First-principles data

Compound	Symmetry	Functional	Result
ordered Hf0.75Zr0.25S2	R-3m, rhombohedral	r2SCAN+D3(BJ)	lattice constant a 7.272 Å; lattice constant c 17.94 Å; density 5.355 g/cm³; mean distance to the nearest neighbour 2.537 Å
Fe4Co3PdB4	Amm2, orthorhombic	DFT-r2SCAN	formation energy -0.16 eV per atom